Simulation summary

formula	system	theory	remark	quadrupole coupling C_Q of ¹⁷O [MHz]	field-gradient asymmetry η
reduced-density amorphous InGaZnO4 (ρ = 4.75 g cm⁻³)	O atom (bonded to 2 In and 2 Zn; 3.22 Å from the defect) at an O vacancy holding two H (charge 0; as two H on metals; the missing O was bonded to 2 In, 1 Ga and 1 Zn; nearest metals Zn at 2.0 Å, Ga at 2.4 Å, In at 2.5 Å, In at 2.5 Å and Ga at 3.3 Å)	r²SCAN	such values missed their lab check; a learned potential made the glass	2.46	0.61